r²SCAN predicts that hexagonal ordered Mg2.5Zn0.5Ga in No. 194 has an average atomic basin volume of magnesium from Bader analysis of 8.2 Å^3, an average atomic basin volume of zinc from Bader analysis of 34.4 Å^3 and an average atomic basin volume of gallium from Bader analysis of 43.3 Å^3. r²SCAN gives tetragonal Zr5Co4Ni in No. 123 an average atomic basin volume of zirconium from Bader analysis of 14.5 Å^3, an average atomic basin volume of cobalt from Bader analysis of 18.5 Å^3 and an average atomic basin volume of nickel from Bader analysis of 18.4 Å^3. r²SCAN+rVV10 gives orthorhombic Y5In2Te2 in No. 64 an average atomic basin volume of yttrium from Bader analysis of 18.9 Å^3, an average atomic basin volume of indium from Bader analysis of 38.1 Å^3 and an average atomic basin volume of tellurium from Bader analysis of 41.7 Å^3. r²SCAN predicts that β-GaO(OH) has an average atomic basin volume of gallium from Bader analysis of 7.1 Å^3, an average atomic basin volume of oxygen from Bader analysis of 11.6 Å^3 and an average atomic basin volume of hydrogen from Bader analysis of 1.2 Å^3. r²SCAN predicts that monoclinic Hf5In2 in No. 12 has an average atomic basin volume of hafnium from Bader analysis of 20.3 Å^3 and an average atomic basin volume of indium from Bader analysis of 25.8 Å^3. r²SCAN predicts that cubic Nb6RhSn in No. 200 has an average atomic basin volume of niobium from Bader analysis of 16.5 Å^3, an average atomic basin volume of rhodium from Bader analysis of 21.3 Å^3 and an average atomic basin volume of tin from Bader analysis of 22.0 Å^3. r²SCAN gives orthorhombic BaMgAgAl2 in No. 44 an average atomic basin volume of barium from Bader analysis of 27.9 Å^3, an average atomic basin volume of magnesium from Bader analysis of 8.6 Å^3, an average atomic basin volume of silver from Bader analysis of 34.0 Å^3 and an average atomic basin volume of aluminum from Bader analysis of 27.4 Å^3. r²SCAN+U+rVV10 predicts that BaMnIn2I6 in R3 has an average atomic basin volume of barium from Bader analysis of 29.3 Å^3, an average atomic basin volume of manganese from Bader analysis of 13.8 Å^3, an average atomic basin volume of indium from Bader analysis of 34.6 Å^3 and an average atomic basin volume of iodine from Bader analysis of 52.2 Å^3. r²SCAN predicts that hexagonal ZrNiC in No. 189 has an average atomic basin volume of zirconium from Bader analysis of 11.6 Å^3, an average atomic basin volume of nickel from Bader analysis of 11.2 Å^3 and an average atomic basin volume of carbon from Bader analysis of 11.5 Å^3. r²SCAN+rVV10 predicts that tetragonal CaSnS2F in No. 129 has an average atomic basin volume of calcium from Bader analysis of 12.0 Å^3, an average atomic basin volume of tin from Bader analysis of 18.9 Å^3, an average atomic basin volume of sulfur from Bader analysis of 28.0 Å^3 and an average atomic basin volume of fluorine from Bader analysis of 12.2 Å^3. r²SCAN+rVV10 gives monoclinic K2Ca3Cl8 in No. 12 an average atomic basin volume of potassium from Bader analysis of 21.4 Å^3, an average atomic basin volume of calcium from Bader analysis of 13.1 Å^3 and an average atomic basin volume of chlorine from Bader analysis of 36.1 Å^3. r²SCAN gives orthorhombic Pd6Zn5In in No. 65 an average atomic basin volume of palladium from Bader analysis of 17.0 Å^3, an average atomic basin volume of zinc from Bader analysis of 11.5 Å^3 and an average atomic basin volume of indium from Bader analysis of 15.0 Å^3. r²SCAN gives monoclinic CaBiF5 in No. 14 an average atomic basin volume of calcium from Bader analysis of 11.6 Å^3, an average atomic basin volume of bismuth from Bader analysis of 18.1 Å^3 and an average atomic basin volume of fluorine from Bader analysis of 14.8 Å^3. r²SCAN gives Mn6NiPt in P4/mmm an average atomic basin volume of manganese from Bader analysis of 12.3 Å^3, an average atomic basin volume of nickel from Bader analysis of 14.9 Å^3 and an average atomic basin volume of platinum from Bader analysis of 21.3 Å^3. r²SCAN+rVV10 gives triclinic C14H18O2 in No. 2 an average atomic basin volume of carbon from Bader analysis of 8.8 Å^3, an average atomic basin volume of hydrogen from Bader analysis of 6.4 Å^3 and an average atomic basin volume of oxygen from Bader analysis of 17.7 Å^3. r²SCAN predicts that La2Ni9Zn in Cmmm has an average atomic basin volume of lanthanum from Bader analysis of 19.4 Å^3, an average atomic basin volume of nickel from Bader analysis of 13.2 Å^3 and an average atomic basin volume of zinc from Bader analysis of 13.4 Å^3. r²SCAN predicts that orthorhombic ordered IrSn0.5Si0.5 in No. 59 has an average atomic basin volume of iridium from Bader analysis of 20.6 Å^3, an average atomic basin volume of tin from Bader analysis of 17.5 Å^3 and an average atomic basin volume of silicon from Bader analysis of 8.4 Å^3. r²SCAN gives orthorhombic ScCrSi in No. 62 an average atomic basin volume of scandium from Bader analysis of 11.5 Å^3, an average atomic basin volume of chromium from Bader analysis of 14.7 Å^3 and an average atomic basin volume of silicon from Bader analysis of 24.9 Å^3. r²SCAN gives cubic HfTiCuZn in No. 216 an average atomic basin volume of hafnium from Bader analysis of 15.6 Å^3, an average atomic basin volume of titanium from Bader analysis of 12.2 Å^3, an average atomic basin volume of copper from Bader analysis of 18.3 Å^3 and an average atomic basin volume of zinc from Bader analysis of 18.7 Å^3. r²SCAN predicts that orthorhombic Nd3SbO7 in No. 63 has an average atomic basin volume of neodymium from Bader analysis of 16.5 Å^3, an average atomic basin volume of antimony from Bader analysis of 9.2 Å^3 and an average atomic basin volume of oxygen from Bader analysis of 14.6 Å^3. r²SCAN predicts that monoclinic Sr2Ir2In3 in No. 12 has an average atomic basin volume of strontium from Bader analysis of 19.7 Å^3, an average atomic basin volume of iridium from Bader analysis of 28.9 Å^3 and an average atomic basin volume of indium from Bader analysis of 24.2 Å^3. r²SCAN predicts that HfTiRhIr in F-43m has an average atomic basin volume of hafnium from Bader analysis of 12.3 Å^3, an average atomic basin volume of titanium from Bader analysis of 9.7 Å^3, an average atomic basin volume of rhodium from Bader analysis of 19.3 Å^3 and an average atomic basin volume of iridium from Bader analysis of 23.2 Å^3. r²SCAN+U+rVV10 gives rhombohedral FeC4O4·2H2O in No. 148 an average atomic basin volume of iron from Bader analysis of 9.7 Å^3, an average atomic basin volume of hydrogen from Bader analysis of 1.7 Å^3, an average atomic basin volume of carbon from Bader analysis of 8.1 Å^3 and an average atomic basin volume of oxygen from Bader analysis of 16.8 Å^3. r²SCAN+rVV10 gives rhombohedral Sr2NiRh in No. 160 an average atomic basin volume of strontium from Bader analysis of 34.7 Å^3, an average atomic basin volume of nickel from Bader analysis of 21.2 Å^3 and an average atomic basin volume of rhodium from Bader analysis of 29.8 Å^3. r²SCAN+rVV10 predicts that tetragonal PtSn5Se4 in No. 139 has an average atomic basin volume of platinum from Bader analysis of 27.0 Å^3, an average atomic basin volume of tin from Bader analysis of 21.7 Å^3 and an average atomic basin volume of selenium from Bader analysis of 28.1 Å^3. r²SCAN gives cubic La4NiAl12 in No. 229 an average atomic basin volume of lanthanum from Bader analysis of 22.4 Å^3, an average atomic basin volume of nickel from Bader analysis of 24.6 Å^3 and an average atomic basin volume of aluminum from Bader analysis of 19.8 Å^3. r²SCAN predicts that tetragonal La3Al2O7 in No. 139 has an average atomic basin volume of lanthanum from Bader analysis of 18.1 Å^3, an average atomic basin volume of aluminum from Bader analysis of 3.1 Å^3 and an average atomic basin volume of oxygen from Bader analysis of 11.9 Å^3. r²SCAN+rVV10 gives CdTc2O8 in P-3m1 an average atomic basin volume of cadmium from Bader analysis of 14.4 Å^3, an average atomic basin volume of technetium from Bader analysis of 10.6 Å^3 and an average atomic basin volume of oxygen from Bader analysis of 15.9 Å^3. r²SCAN+rVV10 gives rhombohedral ZnInAsSe in No. 160 an average atomic basin volume of zinc from Bader analysis of 15.9 Å^3, an average atomic basin volume of indium from Bader analysis of 22.1 Å^3, an average atomic basin volume of arsenic from Bader analysis of 30.7 Å^3 and an average atomic basin volume of selenium from Bader analysis of 33.3 Å^3. r²SCAN predicts that monoclinic K2Be2F7 in No. 12 has an average atomic basin volume of potassium from Bader analysis of 19.4 Å^3, an average atomic basin volume of beryllium from Bader analysis of 1.3 Å^3 and an average atomic basin volume of fluorine from Bader analysis of 15.5 Å^3. r²SCAN+rVV10 gives monoclinic Ni5CoSe12 in No. 12 an average atomic basin volume of nickel from Bader analysis of 10.3 Å^3, an average atomic basin volume of cobalt from Bader analysis of 10.2 Å^3 and an average atomic basin volume of selenium from Bader analysis of 22.8 Å^3. r²SCAN predicts that cubic Ce(BH4)3 in No. 226 has an average atomic basin volume of cerium from Bader analysis of 18.7 Å^3, an average atomic basin volume of boron from Bader analysis of 3.6 Å^3 and an average atomic basin volume of hydrogen from Bader analysis of 10.1 Å^3.